First-principles data

r2SCAN+U run on Ca2TaMoO6 (space group P21/c, No. 14) finished: vibrational Helmholtz free energy at 50 K = 63 meV atom⁻¹, vibrational Helmholtz free energy at 100 K = 62 meV atom⁻¹, vibrational Helmholtz free energy at 200 K = 53 meV atom⁻¹, vibrational Helmholtz free energy at 298 K = 36 meV atom⁻¹, vibrational Helmholtz free energy at 600 K = -52 meV atom⁻¹, vibrational Helmholtz free energy at 1000 K = -224 meV atom⁻¹
r²SCAN run on Ba2NH (space group R-3m, No. 166) finished: vibrational Helmholtz free energy at 50 K = 44 meV atom⁻¹, vibrational Helmholtz free energy at 100 K = 39 meV atom⁻¹, vibrational Helmholtz free energy at 200 K = 18 meV atom⁻¹, vibrational Helmholtz free energy at 298 K = -11 meV atom⁻¹, vibrational Helmholtz free energy at 600 K = -142 meV atom⁻¹, vibrational Helmholtz free energy at 1000 K = -373 meV atom⁻¹